First-principles data

formula & space group & system & theory & result \\
\hline
trigonal C2Cs2Pt & P-3m1, No. 164 & ε_[0001] = +3%, uniaxial & SCAN & electron band mass 0.38 mₑ \\
hexagonal N2TaW & P-6m2, No. 187 & - & PBE & DOS near EF (about ±0.2 eV) 0.401 states/eV per atom; ⟨vF⟩ 5.761 10⁵ m/s \\